DFT results

W in place of one Si atom in the top plane of the Si/Ti-terminated C54-TiSi2(131) surface, axes a < b < c by RPBE on rescaled rev-vdW-DF2 geometries (remark: the same calculation in rev-vdW-DF2 missed its lab check on pure metals) → W_Si defect formation energy with chemical potentials from solid W and solid Si 2.18 eV, seg. energy (ref. like site at depth 4.6 Å, negative favors this site) 0.22 eV